According to r²SCAN+rVV10, a Ni_Ca center in cubic CaF2 (1/8 substitution) has a net spin magnetization integrated over the cell of 2 μB and a maximum spin magnetic moment on a single atom of 1.789 μB. At the DFT-LDA level, Sb substituting for S (site 1 of 3) in In5Ga3Se5S3 (space group P3m1) (1 in 9) (remark: doubtful) shows a net spin magnetization integrated over the cell of 0.115 μB and a maximum spin magnetic moment on a single atom of 0.057 μB.